With r2SCAN meta-GGA, we obtain for BaO10Sc2Si3 [P21/m, no. 11] an elastic shear modulus of 58.1 GPa, a modulus of elasticity of 150 GPa, a transverse contraction ratio of 0.29, a mass density of 3.93 g/cm^3, a modulus of hydrostatic compression of 115 GPa and a Ranganathan–Ostoja-Starzewski anisotropy index of 0.64. Calculations on HfNZnZr [Cmcm, no. 63] with r2SCAN meta-GGA yield an elastic shear modulus of 97.5 GPa, a modulus of elasticity of 242 GPa, a transverse contraction ratio of 0.24, a mass density of 9.47 g/cm^3, a modulus of hydrostatic compression of 154 GPa and a Ranganathan–Ostoja-Starzewski anisotropy index of 0.19. Calculations on AlIn2 [I4/mcm, no. 140] with r2SCAN meta-GGA yield an elastic shear modulus of 8.7 GPa, a modulus of elasticity of 24.6 GPa, a transverse contraction ratio of 0.42, a mass density of 6.08 g/cm^3, a modulus of hydrostatic compression of 50.4 GPa and a Ranganathan–Ostoja-Starzewski anisotropy index of 0.29. Calculations on CuMg23Y6 [Fm-3m, no. 225] with r2SCAN meta-GGA yield an elastic shear modulus of 19.9 GPa, a modulus of elasticity of 51.9 GPa, a transverse contraction ratio of 0.30, a mass density of 2.63 g/cm^3, a modulus of hydrostatic compression of 43.4 GPa and a Ranganathan–Ostoja-Starzewski anisotropy index of 1.6.